Formula  Symmetry  Functional  Result
Li2PbOsCl8  P-1  r²SCAN+rVV10  field gradient Vzz (Os) 26.4 ×10²¹ V/m²; field gradient's asymmetry (Os) 0.76; quadrupole coupling size (Os) 548 MHz; highest NQR line (Os) 299 MHz
La3PtSi2  Pnma  r²SCAN  field gradient Vzz (Pt) 49.0 ×10²¹ V/m²; field gradient's asymmetry (Pt) 0.30
La3Mg3Ir2Pt  P-62m  r²SCAN  field gradient Vzz (Pt) 8.22 ×10²¹ V/m²; field gradient's asymmetry (Pt) 0.00
Ba4AuBi2As2  C2/m  r²SCAN+rVV10  field gradient Vzz (Au) -63.9 ×10²¹ V/m²; field gradient's asymmetry (Au) 0.08
Pd2PtBi  Pmma  r²SCAN  field gradient Vzz (Pt) 6.45 ×10²¹ V/m²; field gradient's asymmetry (Pt) 0.44
NiIr2Ga3  P4/mmm  r²SCAN  field gradient Vzz (Ir) 5.73 ×10²¹ V/m²; field gradient's asymmetry (Ir) 0.00
Hg3GaAsSCl4  P6_3mc  r²SCAN+rVV10  field gradient Vzz (Hg) -70.1 ×10²¹ V/m²; field gradient's asymmetry (Hg) 0.05; quadrupole coupling size (Hg) 656 MHz; highest NQR line (Hg) 328 MHz
C2H12Cl4N4O2OsS2  P-4  r²SCAN+rVV10  field gradient Vzz (Os) 31.7 ×10²¹ V/m²; field gradient's asymmetry (Os) 0.53; quadrupole coupling size (Os) 659 MHz; highest NQR line (Os) 345 MHz; field gradient Vzz (C) 3.19 ×10²¹ V/m²; field gradient's asymmetry (C) 0.08
CaLaYAg  P4mm  r²SCAN  field gradient Vzz (Ca) -1.10 ×10²¹ V/m²; field gradient's asymmetry (Ca) 0.30; quadrupole coupling size (Ca) 1.08 MHz; highest NQR line (Ca) 0.230 MHz; field gradient Vzz (La) -5.85 ×10²¹ V/m²; field gradient's asymmetry (La) 0.42
MnCoIr6  P4/mmm  r²SCAN  field gradient Vzz (Co) -0.31 ×10²¹ V/m²
La5Ag2Sb  I4/mcm  r²SCAN  field gradient Vzz (Ag) -4.21 ×10²¹ V/m²; field gradient's asymmetry (Ag) 0.55; field gradient Vzz (Sb) -9.57 ×10²¹ V/m²; field gradient's asymmetry (Sb) 0.00; quadrupole coupling size (Sb) 126 MHz; highest NQR line (Sb) 37.7 MHz
RaOs2F12  P-1  r²SCAN+rVV10  field gradient Vzz (Os) -2.37 ×10²¹ V/m²; field gradient's asymmetry (Os) 0.75; quadrupole coupling size (Os) 49.2 MHz; highest NQR line (Os) 26.8 MHz
Nb2Mn3Pt  R-3m  r²SCAN  field gradient Vzz (Pt) -4.57 ×10²¹ V/m²; field gradient's asymmetry (Pt) 0.30
PtCu4Zn4  I4/mmm  r²SCAN  field gradient Vzz (Pt) 9.86 ×10²¹ V/m²; field gradient's asymmetry (Pt) 0.00
RhIrZn4Si2  P-6m2  r²SCAN  field gradient Vzz (Ir) -0.93 ×10²¹ V/m²; field gradient's asymmetry (Ir) 0.00; quadrupole coupling size (Ir) 18.4 MHz; highest NQR line (Ir) 9.18 MHz
IrPdSi  Pnma  r²SCAN  field gradient Vzz (Ir) 2.71 ×10²¹ V/m²; field gradient's asymmetry (Ir) 0.30; quadrupole coupling size (Ir) 53.4 MHz; highest NQR line (Ir) 27.1 MHz
Y3Au2Zn2Si4  Immm  r²SCAN  field gradient Vzz (Au) 15.8 ×10²¹ V/m²; field gradient's asymmetry (Au) 0.30; quadrupole coupling size (Au) 208 MHz; highest NQR line (Au) 106 MHz
Cr4Fe  C2/m  r²SCAN  field gradient Vzz (Fe) 0.16 ×10²¹ V/m²; field gradient's asymmetry (Fe) 0.66
PdPt2Bi2  R-3m  r²SCAN  field gradient Vzz (Pt) -4.52 ×10²¹ V/m²; field gradient's asymmetry (Pt) 0.00
SrIr4Si2  P4_2/mnm  r²SCAN  field gradient Vzz (Ir) -14.0 ×10²¹ V/m²; field gradient's asymmetry (Ir) 0.00
Rb3AuSe2  R-3c  r²SCAN+rVV10  field gradient Vzz (Au) -53.9 ×10²¹ V/m²; field gradient's asymmetry (Au) 0.00
Y2CoAu  P4/mmm  r²SCAN  field gradient Vzz (Co) 1.38 ×10²¹ V/m²; quadrupole coupling size (Co) 14.0 MHz; highest NQR line (Co) 3.01 MHz
GdPt2Sn  P6_3/mmc  r²SCAN  field gradient Vzz (Pt) -7.20 ×10²¹ V/m²; field gradient's asymmetry (Pt) 0.00
La6RhIr  P-31c  r²SCAN  field gradient Vzz (Ir) 0.54 ×10²¹ V/m²; field gradient's asymmetry (Ir) 0.00; quadrupole coupling size (Ir) 10.6 MHz; highest NQR line (Ir) 5.29 MHz
HfPdAu  Cmmm  r²SCAN  field gradient Vzz (Au) -9.43 ×10²¹ V/m²; field gradient's asymmetry (Au) 0.50
Hf2PtZn  Amm2  r²SCAN  field gradient Vzz (Pt) 30.6 ×10²¹ V/m²; field gradient's asymmetry (Pt) 0.04
Ba2AuZn3Ge4  P-4m2  r²SCAN  field gradient Vzz (Au) -4.50 ×10²¹ V/m²; field gradient's asymmetry (Au) 0.00
SrPtIn3  Pnma  r²SCAN  field gradient Vzz (Pt) 2.75 ×10²¹ V/m²; field gradient's asymmetry (Pt) 0.36
RhIrBr6  C2  r²SCAN+rVV10  field gradient Vzz (Ir) 2.84 ×10²¹ V/m²; field gradient's asymmetry (Ir) 0.02; quadrupole coupling size (Ir) 56.1 MHz; highest NQR line (Ir) 28.0 MHz
YIr2Ga2  I4/mmm  r²SCAN  field gradient Vzz (Ir) 13.6 ×10²¹ V/m²; field gradient's asymmetry (Ir) 0.00; quadrupole coupling size (Ir) 269 MHz; highest NQR line (Ir) 134 MHz
K3Hg2CdF9  P-3m1  r²SCAN  field gradient Vzz (Hg) 3.76 ×10²¹ V/m²; field gradient's asymmetry (Hg) 0.00; quadrupole coupling size (Hg) 35.2 MHz; highest NQR line (Hg) 17.6 MHz
Ag5AuZn4  C2/m  r²SCAN  field gradient Vzz (Au) 11.6 ×10²¹ V/m²; field gradient's asymmetry (Au) 0.45; quadrupole coupling size (Au) 153 MHz; highest NQR line (Au) 79.0 MHz